[DFT (r2SCAN)] Sc2Mg3Ag2Au (space group P-4m2, no. 115): elastic stiffness constant C11 = 132 GPa, elastic stiffness constant C12 = 29.5 GPa, elastic stiffness constant C13 = 60.4 GPa, elastic stiffness constant C33 = 88.6 GPa, elastic stiffness constant C44 = 52.3 GPa, elastic stiffness constant C66 = 18.8 GPa
[DFT (r2SCAN)] ScNiRhCu (space group Pmmm, no. 47): elastic stiffness constant C11 = 226 GPa, elastic stiffness constant C12 = 141 GPa, elastic stiffness constant C13 = 129 GPa, elastic stiffness constant C22 = 228 GPa, elastic stiffness constant C23 = 126 GPa, elastic stiffness constant C33 = 222 GPa